r²SCAN run on BHfInIr6 (space group #216) finished: bulk modulus B0 = 285 GPa
r²SCAN run on C2Hf3O (space group #12) finished: theoretical electronic band gap = 0.00 eV
r²SCAN+rVV10 run on Ag3Au3Ta2Te8 (space group R3m), (01-12) surface (remark: may be polar) finished: γ_surf = 0.49 J/m²
PBEsol run on Al17Ga3Mo4 (space group #150) finished: phonon contribution to the resistivity at T = 300 K along the best-conducting axis = 12.18 μΩ-cm, resistivity anisotropy ρ_max/ρ_min = 1.56, phonon contribution to the electrical resistivity at 77 K (Ziman formula) = 1.32 μΩ-cm, phonon-limited (1/ρ)(dρ/dT) at T = 300 K = 0.400 % per K, electron momentum relaxation time at 300 K (Drude model) = 25.8 fs, plasma frequency (PBEsol) = 3.71 eV
r²SCAN run on EuNiIn4 (space group Cmcm) finished: maximum atomic magnetic moment μ_max = 6.85 μ_B, magnetic polarization J = 0.00 T, abs(P(EF)) = 0.00 %, lowest energy among non-FM spin configurations, referenced to FM = -15 meV per magnetic atom
r²SCAN run on Al2S3 (space group R-3c) finished: net spin moment = 0.00 μB per atom
PBEsol, with independent particles run on C2HfTa (space group #166), gap: HSE06 finished: film thickness required to reach an optical density of 3 at 193 nm = 47 nm, Re(ñ) of the film at 193 nm = 2.19, imaginary part of the film's refractive index at 193 nm = 2.21
r²SCAN+rVV10 run on HgGeS (space group P21/m) finished: cell volume per atom = 24.2 Å^3/atom
full matrix elements in PBEsol, on HSE06's bands run on AlPSe2Zn2 (space group #36), carriers: electrons finished: electron mobility calculated with full electron–phonon matrix elements = 760 cm²/(V s)
r²SCAN+U run on MnNiO6Pt2 (space group #65) finished: density = 9.16 g/cm^3, energy relative to the most stable decomposition products = 85 meV atom⁻¹
r²SCAN+rVV10 run on Ge2Se3Si (space group #11) finished: density = 4.43 g/cm^3, energy relative to the most stable decomposition products = 86 meV atom⁻¹, crystal binding energy relative to isolated atoms = 3.75 eV atom⁻¹, electronic DOS g(EF) = 0.04 per eV per atom
r²SCAN run on CuNiO7V2 (space group #14) finished: E_f = -1.98 eV atom⁻¹
r²SCAN run on SrTe4Y3 (space group #166) finished: polarised reflectance contrast ΔR at 555 nm = 2 points
r²SCAN run on CTa2 (space group #58) finished: intermediate principal plasma energy normalized to the largest = 1, solar absorption efficiency of a flat surface = 47 %, luminous transmittance in daylight (10 nm film) = 25 %, −ε1/ε2 at 633 nm = 0.00, reflectance at 633 nm = 50 %, polarised reflectance contrast ΔR at 633 nm = 5 points
r²SCAN+rVV10 run on Mg5Pd5Sb (space group #156) finished: rigidity modulus = 43 GPa, modulus of elasticity in tension = 112 GPa
r²SCAN run on Ca2O4Pt (space group #61) finished: bulk modulus B0 = 137 GPa
r²SCAN+DMFT at 600 K with a fixed double counting run on CrMnSi4 (space group #180), double counting: fixed, bands: r2scan, kelvin: 600 finished: DMFT power factor in the paramagnetic state at 600 K = 11.1 μW/(cm K²)
at 0 K, r²SCAN+rVV10 run on RbTiO(NO3)3 (space group P21) finished: largest linear electro-optic coefficient at constant strain = 66.96 pm/V, highest clamped EO figure of merit n³r = 314.0 pm/V, clamped n³r/ε in the optimal direction (ε parallel to the applied field) = 22.88 pm/V
PBEsol run on B5CN4 (space group #82) finished: Allen–Dynes logarithmic average frequency = 76.9 meV, intrinsic London penetration depth = 62 nm, ξ0 (clean limit) = 7 nm, superconducting gap variation over the Fermi surface = 9 %, λ⟨ω²⟩ = 6354 meV²
r²SCAN run on Cd3O8Sb2 (space group #12) finished: max. principal κL (300 K, BTE, r2SCAN) = 8.15 W/(m K)
r²SCAN run on GeLa (space group #63) finished: cell volume per atom = 27.0 Å^3/atom
r²SCAN run on AgCl (space group #194) finished: E_f = -0.64 eV atom⁻¹ [experiment: AgCl (Fm-3m): formation enthalpy = -127.1 kJ/mol, or -0.6587 eV/atom (298 K)]
r²SCAN+rVV10 run on Be13Cd4Te20Zn3 (space group #115) finished: rigidity modulus = 30 GPa, modulus of elasticity in tension = 75 GPa
Boltzmann equation in r²SCAN run on AcC2Rh (space group #76), temperature: 300 finished: directionally averaged lattice thermal conductivity κL at 300 K from the r2SCAN phonon BTE = 9.95 W/(m K), lattice contribution to the thermal conductivity along the least conducting axis at 300 K, calculated by solving the BTE with the r²SCAN functional = 8.73 W/(m K), ratio of κL in the most conductive direction to that in the least conductive at 300 K (Boltzmann transport, r²SCAN) = 1.21, mean relative phonon linewidth at 300 K (BTE, r2SCAN) = 0.77 %, proportion of κL due to wave-like phonon tunnelling at 300 K (Boltzmann equation, r2SCAN) = 1.45 %